bare Ni(111), ordered monolayer of the thiol C6H6S (R-SH → RS* + ½ H2, R = phenyl), 3.21 molecules per nm², 1 per cell by r2SCAN+rVV10 on rev-vdW-DF2 geometries (remark: not checked against measurements) → work function of the uncoated surface 5.01 eV